DFT results

crystal & method & energy per unit interface area [J/m2] \\
\hline
ScZn on AlN(0001) & DFT-r2SCAN & 1.33 \\
LaSe on SiGe(001) & DFT-r2SCAN & 0.63 \\
CuS$_2$ on Si(001) & DFT-r2SCAN & -0.22 \\
OsO$_2$ on ZnO(000$\bar{1}$) & DFT-r2SCAN & 0.72 \\
Ni$_2$Si on Si(111) & DFT-r2SCAN & 0.51 \\
ErAu on 3C-SiC(110) & DFT-r2SCAN & 2.00 \\
La on O-terminated diamond(111) & DFT-r2SCAN & -6.43 \\
Nb$_4$N$_5$ on ZnO(0001) & DFT-r2SCAN & -1.05 \\
Co$_2$Si on Si(111), with segregated S & DFT-r2SCAN & 0.34 \\
AuGa$_2$ on α-Ga$_2$O$_3$(0001) & DFT-r2SCAN & 1.12 \\
Rh$_2$Ge on O-terminated diamond(110) & DFT-r2SCAN & 1.84 \\
HfGe$_2$ on AlGaN$_2$(0001) & DFT-r2SCAN & 1.34 \\
HfPd3 on SiGe(110) & DFT-r2SCAN & 0.99 \\
RuGa on ZnSe(110) & DFT-r2SCAN & 0.97 \\
Ta$_2$C on CdSe(000$\bar{1}$) & DFT-r2SCAN & 0.50 \\
YIn on ZnS(110) & DFT-r2SCAN & -1.59 \\